Compound & Symmetry & Case & Method & Remark & Result \\
\hline
Ta$_{4}$Rh$_{3}$ & P6/mmm & neutral N at an interstitial site, 28-site supercell, μ_Ta at the Ta-rich limit & r2SCAN+D3(BJ)-ATM & doubtful: it includes the strain energy of another functional's geometry & defect formation enthalpy ΔH$_{f}$ -0.95 eV \\
TiMnFeAl & F-43m & - & GAM & doubtful & computed E$_{g}$ 0.00 eV \\
Ba3Pb5 & Cmcm & (100) surface, 11.1 Å film & r2SCAN+SOC & - & work function Φ 2.34 eV \\
ScHfRuIr & Imm2 & - & DFT-LDA & - & electronic DOS in a window of about ±0.4 eV centered on the Fermi energy 0.339 states/eV per atom \\